{"compound": "Gd2Cu2O2SeS", "space_group": "P4mm", "method": "HSE06", "calculated band-gap energy [eV]": 2.53}
{"compound": "BaPd8P4", "space_group": "I4/m", "method": "r2SCAN", "calculated band-gap energy [eV]": 0.00}
{"compound": "BaSr2Ti2O7", "space_group": "I4/mmm", "method": "GW (G0W0 from r2SCAN)", "calculated band-gap energy [eV]": 3.66}
{"compound": "KNa5Se3", "space_group": "Cmcm", "method": "HSE06", "calculated band-gap energy [eV]": 2.86}
{"compound": "C16H14BN6Tl", "space_group": "P21", "method": "HSE06", "calculated band-gap energy [eV]": 4.00}
{"compound": "cubic K2LiAlF6", "space_group": "Fm-3m", "method": "HSE06", "calculated band-gap energy [eV]": 10.22}
{"compound": "Sr5PtIn2", "space_group": "Pbam", "method": "r2SCAN", "calculated band-gap energy [eV]": 0.00}
{"compound": "SnMo(PO4)2", "space_group": "C2/m", "method": "HSE06", "calculated band-gap energy [eV]": 1.92}